We ran r2SCAN meta-GGA on Cs$_{2}$Cu$_{2}$F$_{7}$ (C2/m) and found that its heat of formation is -2.23 eV atom⁻¹.
When Mg2TaPt9 (P4/mmm) is calculated with r2SCAN meta-GGA, the heat of formation is -0.71 eV atom⁻¹.